BaCrO4 (barium chromate(VI)) [#62], (100) slab, 13.5 Å film; rev-vdW-DF2; electron affinity χ: 3.24 eV
Al2PdMn(110) [#123], 6.0 Å film; DFT-PBEsol; net magnetization: 0.74 μ_B/atom
Ag2SiTe3 [#9]; MS0; conduction-band effective mass: 0.09 mₑ
PdTa [#129], Y substitutional on Pd (Y_Pd), 1 in 16; DFT-r2SCAN; density of states within about 0.4 eV of the Fermi energy: 0.657 states/eV per atom
Sn2GeS2Se4, atomically thin sheet; WC; electron affinity χ: 5.38 eV
Ga6Ni4Y [#187], neutral Ni vacancy (V_Ni) (9-fold site), 33-atom cell, from the pure elements; DFT-r2SCAN; energy of formation: 0.78 eV
CaHF (calcium fluoride hydride) [#26]; DFT-HSE06; theoretical band gap: 5.77 eV
CuPbSrO2F2 [#63]; DFT-r2SCAN; ΔE_f: -2.23 eV/atom
Sn3VS3Se5 [#6], atomically thin sheet, 2 layers; optPBE-vdW; vacuum work function: 5.79 eV
BeSr3N2O [#123]; DFT-r2SCAN; average volume per atom: 17.2 A^3/atom
Hg2SiTe4(101) [#121], 5.6 Å film; DFT-r2SCAN; theoretical band gap: 1.75 eV
NiSi2 [Fm-3m], Mg substituting for Ni, 1 in 16; rVV10; substitution energy: 3.14 eV
Al3Ti4(0001) [#176], 4.5 Å film; SG4; vacuum work function: 4.31 eV
Ga2TeS [Cm], Zn substituting for Ga (site 1 of 6), 1 in 18; PBEsol+D3 (remark: doubtful); net μ_spin per cell: 0.500 μB; largest atomic spin magnetic moment: 0.063 μB
PtV4MnC2 [#71]; DFT-PBEsol; ΔE_f: -0.50 eV/atom
TiTa2SiC4 [#156], Bi substitutional on Ta (Bi_Ta) (site 1 of 2), 1 in 8; AM05; density of states within about 0.4 eV of the Fermi energy: 0.368 states/eV per atom
Fe2YbGe2 [#139], Zn substitutional on Ge (Zn_Ge), 1 in 10; DFT-PBEsol; density of states within about 0.4 eV of the Fermi energy: 2.608 states/eV per atom; spin polarization around the Fermi energy: -16.41 %; net μ_spin per cell: 14.07 μB; largest atomic spin magnetic moment: 1.733 μB
Ga2Zn2N2SO [#6]; SevenNet-l3i5 (machine-learned potential); bulk modulus B_0: 118 GPa
Ru3Ca2O8 [#1], P substitutional on O (P_O) (site 7 of 8), 1 in 16; TM (remark: doubtful: the moment doesn't fit the electron count, so bands are partly filled on this k-mesh); net μ_spin per cell: 5.715 μB; largest atomic spin magnetic moment: 1.364 μB
CaBa3 [#12], neutral Ba vacancy (V_Ba) (site 1 of 3), 32-atom cell; DFT-PBEsol; mean radial displacement of the defect's first coordination shell (positive outward): -0.072 angstrom; maximum host-atom displacement Δr_max: 0.251 angstrom
Ta2Hf2C3 [#2]; HSE12s; density of states within about 0.4 eV of the Fermi energy: 0.233 states/eV per atom
SnAu2Ba(11-20) [#166], 11.9 Å film; PBEsol+D3; density of states within about 0.2 eV of the Fermi energy: 0.463 states/eV per atom
Cu3Pt2 [#123], Fe substitutional on Cu (Fe_Cu) (site 2 of 4), 16.7% Fe; AM05; density of states within about 0.4 eV of the Fermi energy: 0.647 states/eV per atom; spin polarization around the Fermi energy: -10.36 %; net μ_spin per cell: 3.676 μB; largest atomic spin magnetic moment: 2.999 μB
Ta2LuLaO8 [#3], Sn substitutional on Ta (Sn_Ta) (site 2 of 2), 1 in 4; DFT-HSE06; theoretical largest energy gap near the Fermi level: 4.514 eV; theoretical occupied-unoccupied gap: 0.339 eV; net μ_spin per cell: 1 μB; largest atomic spin magnetic moment: 0.359 μB
Sn3Sc4 [#220], neutral Sc vacancy (V_Sc), 28-atom cell, Sn-rich; DFT-PBEsol; energy of formation: 1.39 eV
YHBr2 [#160], neutral interstitial H (H_i), 28-atom cell; rVV10; net μ_spin per cell: 0.985 μB; largest atomic spin magnetic moment: 0.062 μB
Cd2Zn2Fr4Sb3As [#44]; DFT-r2SCAN; transverse elastic wave velocity in the polycrystal: 1.512 km/s; Debye characteristic temperature from elastic data: 147.7 K
Al2S2Se [#109]; rMS-RPBEl; theoretical largest energy gap near the Fermi level: 3.320 eV; theoretical occupied-unoccupied gap: 3.320 eV
Ni4IrCa2Sb3 [#21], As substitutional on Sb (As_Sb) (4-fold site), 1 in 9; DFT-r2SCAN; unit cell dimension a: 5.983 angstrom; cell length b: 5.935 angstrom; lattice parameter c: 10.26 angstrom; doped-site bond distance d_avg, averaged over the 4 nearest neighbours: 2.343 angstrom; volume change per atom: -1.010 %
AlZn8Pt6 [#148]; DFT-r2SCAN; ΔE_f: -0.53 eV/atom
CdS (cadmium monosulfide) [#160], (11-20) slab, 6.2 Å film; DFT-HSE06; surface energy σ: 0.42 J/m²
CrB-type scandium monosilicide [#63], Ca substitutional on Sc (Ca_Sc), 1 in 14; DFT-HSE06; substitution energy: 1.38 eV